According to PBEsol ΔSCF on r²SCAN+rVV10 geometries, a Ti atom (in C9H21O3Ti; bonded to 3 O, and to 2 O of the surface) of the adsorbed product of the step O-H* + Ti(OiPr)4 → O-Ti(OiPr)3* + iPrOH on amorphous HfO2 with 6.7 OH per nm² (coverage 0.84 per nm²) (remark: its lab check passed, but had no case like this; one small patch, and a learned potential made the glass; its calibration, in a metal, may not carry over; the product may have lower forms; less sure for a transition metal in a compound) has a Ti 2p3/2 core-level binding energy (CLBE, from the surface's pre-adsorption vacuum level, aligned to one measured peak) of 461.37 eV. At the r²SCAN ΔSCF on r²SCAN+rVV10 geometries level, a surface Ti atom (bonded to 3 N, and to 3 O of the adsorbate; 0.1 Å above the adsorbate-free surface's top heavy atom) beside reacted RuO4 (split into Ru (on Ti) and 4 × O (on Ti)) on bare TiN(111), ending in Ti (at a coverage of 1.08/nm²) (remark: its lab check passed, but had no case like this; its calibration, in a metal, may not carry over; other products may be lower) shows a Ti 2p3/2 binding energy (referenced to the Fermi level, calibrated to one measured line) of 455.35 eV. According to r²SCAN ΔSCF on r²SCAN+rVV10 geometries, a surface Ti atom (bonded to 5 O, and to N of the adsorbate; 1.6 Å below the adsorbate-free surface's top heavy atom) beside intact adsorbed benzotriazole on hydroxylated anatase TiO2(001) surface (4.7 terminal OH/nm²) (at a coverage of 0.78/nm²) (remark: its lab check passed, but had no case like this; the real surface's full reconstruction is left out; its calibration, in a metal, may not carry over; less sure for a transition metal in a compound) has a Ti 2p3/2 core-level binding energy (CLBE, from the surface's pre-adsorption vacuum level, aligned to one measured peak) of 463.47 eV. At the r²SCAN ΔSCF on r²SCAN+rVV10 geometries level, a Ti atom (bonded to 4 O, and to 2 Ni of the surface) of intact adsorbed Ti(OMe)4 on clean NiSi(010) surface (indexed in Pnma with b as the shortest axis) (at a coverage of 0.89/nm²) (remark: its lab check passed, but had no case like this; the thin slab distorts; the surface is metastable, as it has a lower form; partly dissociated, with a bond stretched by over 18%; its calibration, in a metal, may not carry over; less sure for a transition metal in a compound) shows a Ti 2p3/2 binding energy (referenced to the Fermi level, calibrated to one measured line) of 455.47 eV.